As₄Co₃CuTa [P2₁/m] by r2SCAN+rVV10 (remark: the magnetic order is undecided) → largest atomic moment 0.46 μB, magnetisation 0.05 T, size of the spin polarisation at Fermi level 18 %, lead of parallel spins over the best other order 0.0 meV per magnetic atom
RuTa2O7 [Pmmm] by r2SCAN+rVV10 → largest atomic moment 0.61 μB, magnetisation 0.00 T, lead of parallel spins over the best other order -70 meV per magnetic atom
Fe₃La₅Ni₃O₁₈ [Cm] by r2SCAN+U → largest atomic moment 3.38 μB, magnetisation 0.52 T, size of the spin polarisation at Fermi level 100 %, lead of parallel spins over the best other order 35 meV per magnetic atom
O₅RuW [C2] by r2SCAN+rVV10 → largest atomic moment 1.08 μB, magnetisation 0.00 T, size of the spin polarisation at Fermi level 0.00 %
MnOS₃Sr₂ [P2] by r2SCAN meta-GGA → largest atomic moment 4.22 μB, magnetisation 0.00 T, lead of parallel spins over the best other order -82 meV per magnetic atom
NbMn2 [Fd-3m] by r2SCAN+rVV10 → largest atomic moment 2.48 μB, magnetisation 0.00 T, size of the spin polarisation at Fermi level 0.00 %, lead of parallel spins over the best other order -45 meV per magnetic atom
KNiO₂ [P1̄] by r2SCAN meta-GGA → largest atomic moment 0.73 μB, magnetisation 0.00 T, lead of parallel spins over the best other order -16 meV per magnetic atom
B₃Ti₇ [P6₃/mcm] by r2SCAN meta-GGA → largest atomic moment 0.69 μB, magnetisation 0.00 T, size of the spin polarisation at Fermi level 0.00 %, lead of parallel spins over the best other order -33 meV per magnetic atom
Fe₂Rh₃Sn₃Ti₂Zr [P3m1] by r2SCAN meta-GGA → largest atomic moment 2.32 μB, magnetisation 0.00 T, size of the spin polarisation at Fermi level 0.00 %, lead of parallel spins over the best other order -110 meV per magnetic atom
Cl₁₂Ni₂RuTi [P312] by r2SCAN+U+rVV10 (remark: the magnetic order is undecided) → largest atomic moment 1.66 μB, magnetisation 0.06 T, lead of parallel spins over the best other order -13 meV per magnetic atom
nickel orthophosphate [P2₁/c] by r2SCAN meta-GGA → largest atomic moment 1.70 μB, magnetisation 0.00 T, lead of parallel spins over the best other order -10 meV per magnetic atom
La₂O₄Si [P1̄] by r2SCAN meta-GGA → largest atomic moment 0.17 μB, magnetisation 0.00 T, lead of parallel spins over the best other order -10 meV per magnetic atom
GaV2O5 [P-1] by r2SCAN+U → largest atomic moment 1.51 μB, magnetisation 0.00 T, lead of parallel spins over the best other order -6 meV per magnetic atom
Mn₂V₅Zn₃ [P4/mmm] by r2SCAN meta-GGA → largest atomic moment 2.23 μB, magnetisation 0.18 T, size of the spin polarisation at Fermi level 15 %, lead of parallel spins over the best other order -62 meV per magnetic atom
FeNi9Al2 [P-3m1] by r2SCAN meta-GGA → largest atomic moment 3.22 μB, magnetisation 0.64 T, size of the spin polarisation at Fermi level 50 %, lead of parallel spins over the best other order 56 meV per magnetic atom
CaScTe₂ [P6₃/mmc] by r2SCAN+rVV10 (remark: the magnetic order is undecided) → largest atomic moment 0.45 μB, magnetisation 0.08 T, size of the spin polarisation at Fermi level 29 %, lead of parallel spins over the best other order 0.0 meV per magnetic atom